Computed values

crystal; symmetry; case; functional; remark; result
Ag3Cu7(110) surface; P4/mmm, no. 123; 8.0 Å slab; GGA-PBEsol; -; density of states within about 0.2 eV of the Fermi energy 0.309 states/eV per atom
Rb3NiO2; -; (100) film, ~9 Å thick; MS-B86bl; -; CBM depth below vacuum 1.22 eV
La2Pt4Ga3Si; C222, no. 21; substitutional germanium on the gallium site (GeGa) (5-fold site), 1 out of 9; GGA-PBEsol; -; substitutional energy -0.10 eV
Fe4Pt2Pd2Ni; C2/m; (100) surface, 10.7 Å film; HSE; -; "density of states within about 0.2 eV of the Fermi energy 0.352 states/eV per atom; electron spin polarization in an energy window around EF -45.81 %; largest local spin magnetic moment μ_spin 3.570 Bohr magnetons"
Ca5Ge3; I4/mcm, no. 140; neutral calcium vacancy defect (VCa) (5-fold site), supercell of 32 atoms, under germanium-rich conditions; HSE; doubtful: it includes the strain energy of another functional's geometry; E_form 1.77 eV
Sc6In2O; Fm-3m, no. 225; -; DFT-LDA; -; density of states within about 0.4 eV of the Fermi energy 1.047 states/eV per atom
Ba5RhAu2(100) surface; Pbam, no. 55; 9.0 Å slab; GGA-PBEsol; -; density of states within about 0.2 eV of the Fermi energy 0.814 states/eV per atom
BaSr2CaTe4; P2/m; Se substituting for Te (next to 1 Ba, 2 Ca and 3 Sr), 1 in 16; HSE; -; "calculated largest Eg near the Fermi energy 2.373 eV; calculated E_LUMO − E_HOMO 2.373 eV"